Simulation summary

r2SCAN+rVV10 + harmonic transition-state theory on rescaled r2SCAN geometries and vibrations run on TaN (P-62m), Cl migration by the interstitial mechanism, at rest Cl takes a site of N and pushes that atom out, in the fastest direction, nearly isotropic, under 1 bar each of HCl and H2, as if the solution stayed dilute and no compound formed (remark: not checked against measurements; the small cell strains the interstitial, raising its energy; the small cell strains the saddle, raising its energy; one saddle of the network is mostly a move of host atoms, with an assumed prefactor; a lower path may have been missed) finished: log₁₀ of the permeability Φ (atoms m⁻¹ s⁻¹) at 100 °C = -141.0, log₁₀ of the permeability Φ (atoms m⁻¹ s⁻¹) at 400 °C = -70.4, log₁₀ of the permeability Φ (atoms m⁻¹ s⁻¹) at 800 °C = -37.5
PBEsol + harmonic transition-state theory on rescaled RPBE geometries and vibrations run on nickel (Fm-3m), Cl hopping between interstitial positions, ferromagnetic, under 1 bar of Cl2, as if the solution stayed dilute and no compound formed (remark: not checked against measurements) finished: log₁₀ of the permeability Φ (atoms m⁻¹ s⁻¹) at 100 °C = -50.3, log₁₀ of the permeability Φ (atoms m⁻¹ s⁻¹) at 400 °C = -20.0, log₁₀ of the permeability Φ (atoms m⁻¹ s⁻¹) at 800 °C = -5.9
PBEsol + harmonic transition-state theory on rescaled r2SCAN geometries and vibrations run on vanadium disilicide (P6_222), H hopping between interstitial positions, no tunneling, in the fastest direction, along [001], under 1 bar of H2, as if the solution stayed dilute and no compound formed (remark: not checked against measurements) finished: log₁₀ of the permeability Φ (atoms m⁻¹ s⁻¹) at 100 °C = 3.7, log₁₀ of the permeability Φ (atoms m⁻¹ s⁻¹) at 400 °C = 10.5, log₁₀ of the permeability Φ (atoms m⁻¹ s⁻¹) at 800 °C = 13.6
r2SCAN + harmonic transition-state theory run on nickel monosilicide (Pnma), H hopping between interstitial positions, no tunneling, in the fastest direction, along [010], under 1 bar of H2, as if the solution stayed dilute and no compound formed (remark: not checked against measurements) finished: log₁₀ of the permeability Φ (atoms m⁻¹ s⁻¹) at 100 °C = 1.3, log₁₀ of the permeability Φ (atoms m⁻¹ s⁻¹) at 400 °C = 9.3, log₁₀ of the permeability Φ (atoms m⁻¹ s⁻¹) at 800 °C = 13.1
RPBE + harmonic transition-state theory on rescaled r2SCAN geometries and vibrations run on iridium (Fm-3m), S hopping between interstitial positions, under 1 bar each of H2S and H2, as if the solution stayed dilute and no compound formed (remark: not checked against measurements; the small cell strains the interstitial, raising its energy; the small cell strains the saddle, raising its energy) finished: log₁₀ of the permeability Φ (atoms m⁻¹ s⁻¹) at 100 °C = -74.0, log₁₀ of the permeability Φ (atoms m⁻¹ s⁻¹) at 400 °C = -32.3, log₁₀ of the permeability Φ (atoms m⁻¹ s⁻¹) at 800 °C = -12.9
r2SCAN + harmonic transition-state theory run on Hf (P63/mmc), O migration by the interstitial mechanism, in the fastest direction, nearly isotropic, under 1 bar each of H2O and H2, as if the solution stayed dilute and no compound formed (remark: this method missed its lab check on diffusivities; beyond the dilute limit, so only a formal value) finished: log₁₀ of the permeability Φ (atoms m⁻¹ s⁻¹) at 100 °C = 40.2, log₁₀ of the permeability Φ (atoms m⁻¹ s⁻¹) at 400 °C = 31.4, log₁₀ of the permeability Φ (atoms m⁻¹ s⁻¹) at 800 °C = 27.5
r2SCAN+rVV10 + harmonic transition-state theory on rescaled r2SCAN geometries and vibrations run on platinum dialuminide (Fm-3m), F hopping between interstitial positions, under 1 bar each of HF and H2, as if the solution stayed dilute and no compound formed (remark: not checked against measurements; a lower, broken-up form of the interstitial isn't counted; one hop wasn't confirmed by a DFT saddle, so a barrier may be higher; in at least one functional the barrier is too small to resolve) finished: log₁₀ of the permeability Φ (atoms m⁻¹ s⁻¹) at 100 °C = 2.3, log₁₀ of the permeability Φ (atoms m⁻¹ s⁻¹) at 400 °C = 9.3, log₁₀ of the permeability Φ (atoms m⁻¹ s⁻¹) at 800 °C = 12.6
PBEsol + harmonic transition-state theory on rescaled r2SCAN geometries and vibrations run on scandium trialuminide (Pm-3m), F hopping between interstitial positions, under 1 bar each of HF and H2, as if the solution stayed dilute and no compound formed (remark: not checked against measurements) finished: log₁₀ of the permeability Φ (atoms m⁻¹ s⁻¹) at 100 °C = 0.0, log₁₀ of the permeability Φ (atoms m⁻¹ s⁻¹) at 400 °C = 8.2, log₁₀ of the permeability Φ (atoms m⁻¹ s⁻¹) at 800 °C = 12.0
RPBE + harmonic transition-state theory on rescaled r2SCAN geometries and vibrations run on WN (Pm-3m), F migration by the interstitial mechanism, at rest F takes a site of N and pushes that atom out, under 1 bar each of HF and H2, as if the solution stayed dilute and no compound formed (remark: not checked against measurements; the lowest interstitial has a host atom off its site, which may take a high barrier to reach; in the undisturbed crystal it would dissolve less, bind to vacancies much more strongly and perhaps move faster; a lower path may have been missed; reaching this path from the most stable site may cost more) finished: log₁₀ of the permeability Φ (atoms m⁻¹ s⁻¹) at 100 °C = -71.1, log₁₀ of the permeability Φ (atoms m⁻¹ s⁻¹) at 400 °C = -31.6, log₁₀ of the permeability Φ (atoms m⁻¹ s⁻¹) at 800 °C = -13.3
r2SCAN+rVV10 + harmonic transition-state theory on rescaled r2SCAN geometries and vibrations run on RuTi (Pm-3m), H migration by the interstitial mechanism, no tunneling, under 1 bar of H2, as if the solution stayed dilute and no compound formed (remark: not checked against measurements) finished: log₁₀ of the permeability Φ (atoms m⁻¹ s⁻¹) at 100 °C = 7.4, log₁₀ of the permeability Φ (atoms m⁻¹ s⁻¹) at 400 °C = 12.8, log₁₀ of the permeability Φ (atoms m⁻¹ s⁻¹) at 800 °C = 15.3
PBEsol + harmonic transition-state theory on rescaled r2SCAN geometries and vibrations run on tantalum (Im-3m), F hopping between interstitial positions, under 1 bar of F2, as if the solution stayed dilute and no compound formed (remark: not checked against measurements; beyond the dilute limit, so only a formal value) finished: log₁₀ of the permeability Φ (atoms m⁻¹ s⁻¹) at 100 °C = 29.0, log₁₀ of the permeability Φ (atoms m⁻¹ s⁻¹) at 400 °C = 24.1, log₁₀ of the permeability Φ (atoms m⁻¹ s⁻¹) at 800 °C = 21.9
r2SCAN+rVV10 + harmonic transition-state theory on rescaled r2SCAN geometries and vibrations run on cobalt aluminide (Pm-3m), C hopping between interstitial positions, under 1 bar each of CH4 and H2, as if the solution stayed dilute and no compound formed (remark: not checked against measurements; run without spin, though r2SCAN would give the crystal moments) finished: log₁₀ of the permeability Φ (atoms m⁻¹ s⁻¹) at 100 °C = -44.2, log₁₀ of the permeability Φ (atoms m⁻¹ s⁻¹) at 400 °C = -12.1, log₁₀ of the permeability Φ (atoms m⁻¹ s⁻¹) at 800 °C = 3.0